* I4/mcm AgAuF4(112) on I41/amd BaCu2O2(112): r2SCAN+rVV10 with HSE06 band edges band offset VBM(AgAuF₄) − VBM(BaCu₂O₂) -1.03 eV, band offset CBM(AgAuF₄) − CBM(BaCu₂O₂) -1.31 eV